First-principles data

Q: What does r²SCAN give for CaCu₅Ge₂ in Immm, #71?
A: The nearest-neighbour bond length d(Cu–Ge) is 2.35 Å and the nearest-neighbour bond length d(Ca–Ge) is 3.00 Å.

Q: What does r²SCAN give for Ti₂RhGa in P4/mmm, #123?
A: The nearest-neighbour bond length d(Ti–Ga) is 2.75 Å and the nearest-neighbour bond length d(Ti–Rh) is 2.75 Å.

Q: What does r²SCAN give for Nb₂Ni₃Ga in Fmmm, #69?
A: The nearest-neighbour bond length d(Ni–Ga) is 2.40 Å and the distance between nearest niobium atoms is 2.56 Å.

Q: What does r²SCAN give for Ti₅VMn₄ in P4/mmm, #123?
A: The nearest-neighbour bond length d(Ti–Mn) is 2.65 Å and the nearest-neighbour bond length d(Ti–V) is 2.72 Å.